Calculated properties

PBE+U gives K₂AgNiF₆ (potassium silver nickel fluoride) (Fm-3m) a heat of formation of -2.38 eV per atom. PET-MAD-S 1.6 (machine-learned potential) predicts that InAlNAs (R3m) has a heat of formation of -0.46 eV per atom. DFT (PBE) gives TaNbSiGe (Pmm2) a heat of formation of -0.24 eV per atom. DFT (PBE) gives W₄N₃ (tungsten nitride) (I4/mmm) a heat of formation of 0.08 eV per atom. r2SCAN meta-GGA gives Ge4S5TeSe2 (Cm) a heat of formation of -0.16 eV per atom. DFT (PBE) gives GeSi3C3Sn (Pmm2) a heat of formation of 0.17 eV per atom. When Nb2O5 (phase not stated) is measured, the formation enthalpy is -1940 kJ/mol (298 K). WC predicts that Nb2O5 (Pmmn) (remark: doubtful: it includes the strain energy of another functional's geometry) has a heat of formation of -2.74 eV per atom. SevenNet-0 (machine-learned potential) predicts that Na₃TaNb₂O₉ (sodium tantalum niobium oxide) (Cm) (remark: doubtful) has a heat of formation of -2.51 eV per atom. r2SCAN meta-GGA predicts that intermetallic PdAgSn₂Al₂ (P-6m2) (remark: doubtful: it includes the strain energy of another functional's geometry) has a heat of formation of 0.00 eV per atom. BLYP gives TaSbO₅ (P1) (ordered P1 structure with 67% unlike-atom pairs) (remark: doubtful: it includes the strain energy of another functional's geometry) a heat of formation of -2.10 eV per atom. PBE+U predicts that double perovskite Ba2MnMoO6 (Fm-3m) has a heat of formation of -2.69 eV per atom. DFT (PBE) gives a 2D sheet of ordered Ta₀.₇₅Nb₀.₂₅Se₂ (remark: doubtful: it includes the strain energy of another functional's geometry) a heat of formation of -0.78 eV per atom.